Simulation summary

rutile titanium(IV) oxide ((001) plane strained biaxially by +1.2%) was studied in GGA-PBEsol, where its calculated minimum vertical band gap equals 1.855 eV. Measurements on unstrained TiO2 (rutile, P42/mnm) find a smallest direct gap of 3.2 eV. Within r2SCAN0, rock-salt MgS [Fm-3m] (at 10 GPa) is found to have a calculated minimum vertical band gap of 7.000 eV.